Simulation summary

r²SCAN+rVV10 predicts that a (213)-oriented surface of Cu2RhZr in I4/mmm, tetragonal has a surface energy of 2.34 J/m2.
LDA gives hexagonal Ti5Si3 a reflectance at 58.4 nm by TDDFT of 8.1 %, a reflectance at 30.4 nm by TDDFT of 1.49 %, a depth of absorption at 58.4 nm by TDDFT of 42.0 nm and a depth of absorption at 30.4 nm by TDDFT of 10.0 nm.
r²SCAN+U predicts that CsNiFeF6 in Imma has a volume of 15.5 Å³/atom.
r²SCAN+rVV10 predicts that AgCd2AlSe4 in I-42m has a density of 5.33 g/cm³, an energy above competing phases of -1 meV/atom and a cohesive energy of 3.27 eV/atom.
HSE06 with spin-orbit coupling gives InZnAsSe in Pmn2_1, orthorhombic (plane: (1 0 0), donors: 5, acceptors: 5, bias: 0.3, permittivity: 19.1) a theoretical excess of its least direct gap over that gap of 0.00 eV and a density-of-states mass of the n side's electrons of 0.11 mₑ.
r²SCAN+rVV10 gives Zr4AsTe5 in P3m1, trigonal a bulk modulus of 40 GPa.
r2SCAN predicts that ordered Ga0.75Al0.25Sb in P-43m, cubic has an electron-phonon coupling λ with 0.1 electrons per atom in r2SCAN of 0.63, a logarithmic mean energy of the phonons that couple with 0.1 electrons per atom in r2SCAN of 7.7 meV, a superconducting temperature by anisotropic theory with 0.1 electrons per atom in r2SCAN of 2.1 K and a superconducting temperature with 0.1 electrons per atom in r2SCAN of 2.1 K.
Boltzmann equation in r²SCAN predicts that SnHf3O8 in P-1, triclinic (temperature: 300) has a mean lattice thermal conductivity in r2SCAN at 300 K of 5.92 W/(m K), a lattice thermal conductivity in its worst direction at 300 K by the Boltzmann equation in r2SCAN of 4.90 W/(m K), a ratio of the best direction's lattice thermal conductivity to the worst's at 300 K by the Boltzmann equation in r2SCAN of 1.40, a mean width of the phonons, as a share of their frequency, at 300 K by the Boltzmann equation in r2SCAN of 1.81 % and a share of the lattice thermal conductivity that is tunnelling between modes at 300 K by the Boltzmann equation in r2SCAN of 9.20 %.
DD-r²SCANH with spin-orbit coupling gives Ga4CaBaO8 in Imm2, orthorhombic a theoretical band gap of 6.43 eV.
r2SCAN gives a (101)-oriented surface of Nb2B3 in Cmcm, orthorhombic a work function of 4.22 eV.
r2SCAN predicts that GaScBr in P-3m1, trigonal has a net magnetic moment of 0.00 μB/atom.
r2SCAN predicts that NbZrN2 in P4/mmm, tetragonal has a density of 7.74 g/cm³, an energy above competing phases of 134 meV/atom, a cohesive energy of 6.92 eV/atom and a states at Fermi level of 0.44 per eV per atom.
r2SCAN gives a (001)-oriented surface of Ta2ZrN in P4/nmm, tetragonal a work function of 2.89 eV.
HSE06 gives NaZn2GaTe4 in I-42m a formation energy of -0.62 eV/atom.
r2SCAN gives Ga4Sc4Y5 in I4/m, tetragonal (remark: the magnetic order is undecided) a net magnetic moment of 0.01 μB/atom.
r²SCAN+rVV10 gives a (110)-oriented surface of BiGa2P in I-42d, tetragonal an ionization energy of 4.76 eV.